1. ordered AlP₀.₅As₀.₅ (P3m1, #156), on the lattice of Ga2PAs: PW91 computed minimum vertical band gap 1.892 eV
2. NbVReWS8 (Pmm2): PBE+D3(BJ) density of states within about 0.4 eV of the Fermi energy 0.519 states/eV per atom
3. NiRu intermetallic (R3̄m, #166): PBE mean atomic volume 12.5 Å³/atom
4. yttrium nickel boride Y₃Ni₈B₆ (Fmmm, #69): PBE max. atomic spin moment ms 0.000 μ_B